First-principles data

At the harmonic transition-state theory on r2SCAN+rVV10//rev-vdW-DF2 level, the reaction Ru(Me-amd)* → Ru(CH3NC(CH3)NCH2)* + H* on Ru(10-11) (Me-amd: N,N'-dimethylacetamidinate) (remark: the same calculation in rev-vdW-DF2 missed its lab check on barriers) shows a log10 of the forward rate constant in s⁻¹ (200 °C) of 7.8, a log10 of the forward rate constant in s⁻¹ (300 °C) of 8.8, a log10 of the forward rate constant in s⁻¹ (400 °C) of 9.6 and a log10 of the backward rate constant in s⁻¹ (300 °C, per site at unit coverages) of 4.2.
At the harmonic transition-state theory on optB88-vdW//rev-vdW-DF2 level, *BHI → *BI + *H over Mo(321) (remark: the same calculation in rev-vdW-DF2 missed its lab check on barriers; a lower path, on which other bonds change too, may exist; further bonds break past the saddle) shows a log10 of the forward rate constant in s⁻¹ (200 °C) of 6.0, a log10 of the forward rate constant in s⁻¹ (300 °C) of 7.3, a log10 of the forward rate constant in s⁻¹ (400 °C) of 8.2 and a log10 of the backward rate constant in s⁻¹ (300 °C, per site at unit coverages) of 5.9.
According to harmonic transition-state theory on rev-vdW-DF2, the reaction of adsorbed EtCp with adsorbed O to form cyclo[C(CHCH$_3$)CHCHCHCH]* and OH* on the Rh(111) surface (remark: this method missed its lab check on barriers; the barrier may be too low, as DFT didn't follow the whole path) has a log10 of the forward rate constant in s⁻¹ (200 °C, per site at unit coverages) of 2.7, a log10 of the forward rate constant in s⁻¹ (300 °C, per site at unit coverages) of 4.5, a log10 of the forward rate constant in s⁻¹ (400 °C, per site at unit coverages) of 5.8 and a log10 of the backward rate constant in s⁻¹ (300 °C, per site at unit coverages) of 2.8.